According to PET-OMat-S (machine-learned potential), monoclinic Ti4AuZn [#12] has a bulk modulus of 117 GPa.

According to DFT (PBE), cubic TaNb3(110) [#225] (4.7 Å film) has a work function φ of 4.44 eV.

At the rev-vdW-DF2 level, orthorhombic Ni2SiGe(110) [#26] (8.7 Å film) (remark: doubtful: it includes the strain energy of another functional's geometry) shows a surface energy of 1.62 J m⁻².

Measurements on Al4C3 (R-3m) find a formation enthalpy of -215.8 kJ/mol, or -0.3195 eV/atom (298 K). At the DFT (r2SCAN) level, rhombohedral Al4C3 [#166] shows a formation energy of -0.27 eV per atom.